Crystal  Symmetry  Case  Method  Remark  Result  experimental value
La3AuO6  P2/m, monoclinic  -  SevenNet-0+D3(BJ) (machine-learned potential)  -  VRH shear modulus G 41.93 GPa; Young's modulus (Voigt–Reuss–Hill average) 111.7 GPa; Poisson's ratio from the Hill-averaged bulk and shear moduli 0.332; polycrystalline longitudinal sound velocity 4.665 km s⁻¹; S-wave velocity of the polycrystalline material 2.338 km s⁻¹; Debye temperature from elastic constants 314.1 K  -
Ga2InB3N6  P-62m  -  HSE06+D3  -  density ρ 3.595 g cm⁻³; mean NN distance 1.718 Å; cell length a 5.200 Å; unit cell dimension c 7.311 Å; avg. NN distance at the In site (3 neighbors) 1.862 Å  -
HfSi5N8  I-4, tetragonal  +3% biaxial strain parallel to (001), zero out-of-plane strain  SCAN+rVV10  -  calculated energy band gap 3.59 eV  -
K2Ta2Se3S  P3m1  -  HSE06  -  calculated minimum direct band gap 1.323 eV  -
NiAsO2  P1, triclinic  ferromagnetic  mBEEF  -  highest spin magnetic moment among all atomic sites 1.623 Bohr magnetons  -
MnCo2Pd  P3m1, trigonal  -  r2SCAN  -  DOS near EF (about ±0.2 eV) 0.666 states/eV per atom; average electron speed at the Fermi level 3.555 10⁵ m/s; spin polarisation in the vicinity of the Fermi level -56.18 %; highest spin magnetic moment among all atomic sites 3.815 Bohr magnetons; M_orb for the most magnetic atomic species 0.005 Bohr magnetons  -
chromium gallium carbide MAX phase  -  -  revTPSS  -  R(589 nm) 49.00 %; refractive index at 589 nm 4.117; extinction coefficient k at 589 nm 2.471; refractive index at 193 nm 1.644; extinction coefficient k at 193 nm 3.236  -
Nb4CuTe8  F-43m  -  PBEsol  without LO-TO splitting  top zone-centre optical mode 238 cm-1  -
Sr2ZnPBi  P21/m  -  LDA  -  calculated minimum direct band gap 0.318 eV  -
BaCaRu2O6  Pmn21, orthorhombic  P = 5 GPa  PBEsol  -  volume 11.6 Å3/atom  -
NbV2P  Cmcm, orthorhombic  -  PBEsol  -  DOS near EF (about ±0.2 eV) 0.621 states/eV per atom  -
Cs4CdZnSn2  C2/m, monoclinic  -  LDA  doubtful: the gap is so narrow that the bands may be inverted  mh* (harmonic average over directions) 0.397 m0  -
TaPt6Sn  P4/mmm, tetragonal  -  MACE-MPA-0 (machine-learned potential)  -  elastic constant C44 49.73 GPa; Poisson's ratio from the Hill-averaged bulk and shear moduli 0.376; polycrystalline longitudinal sound velocity 3.937 km s⁻¹; S-wave velocity of the polycrystalline material 1.757 km s⁻¹; Debye temperature from elastic constants 232.5 K  -
Al4BN4As  R3m, rhombohedral  -  EV93  -  DOS near EF (about ±0.2 eV) 0.089 states/eV per atom  -
PbC2O4  C2/c  +1.6% biaxial strain in the (010) plane, other dimensions held  r2SCAN+rVV10  -  energy difference ΔE with respect to the unstrained lattice 1.298 meV per atom; average in-plane stress (σxx + σyy)/2 (tensile > 0) 1.480 GPa  -
PuGe2  P6/mmm, hexagonal  -  LDA  not the ground state  E_f -0.39 eV atom⁻¹  -
Sr2UPbO6  Fm-3m, cubic  -  SevenNet-l3i5 (machine-learned potential)  -  volume 17.9 Å3/atom  -
Sc2PdCu  Fm-3m, cubic  -  HSE06  -  elastic constant C44 41.16 GPa; Poisson's ratio from the Hill-averaged bulk and shear moduli 0.331; polycrystalline longitudinal sound velocity 5.057 km s⁻¹; S-wave velocity of the polycrystalline material 2.544 km s⁻¹; Debye temperature from elastic constants 325.8 K  -
MgSn4Te5  I4/m, tetragonal  -  SOGGA  -  compression modulus 49 GPa  -
GaIn2N3  Imm2, orthorhombic  -  PET-MAD-S 1.6 (machine-learned potential)  -  volume 14.1 Å3/atom  -
HgCd5S4Te2  P3m1, trigonal  -  BEEF-vdW  -  frequency of the lowest Γ-point optical mode (negative values denote imaginary frequencies) 16.16 cm-1  -
Ni5Ag3  Pmm2, orthorhombic  -  EAM (force field)  -  compression modulus 119 GPa  -
ZrSn2Se6  P-3m1, trigonal  -  rev-vdW-DF2  -  frequency of the lowest Γ-point optical mode (negative values denote imaginary frequencies) 20.72 cm-1  -
BaB2O4 (BBO)  R3c, rhombohedral  uniaxial [0001] strain of -2%  M11  -  calculated energy band gap 11.78 eV  unstrained BaB2O4 (β, R3c): band gap 6.2 eV